DFT results

Calculations on Si substituting for Hf at the (011) twin boundary in monoclinic HfO2 (charge 0, one solute atom per 1.13 nm²) with DFT (PBEsol) (remark: not checked against measurements) yield a lowest segregation energy, referenced to a substitutional site in bulk HfO2 (negative values favour segregation) of -1.59 eV.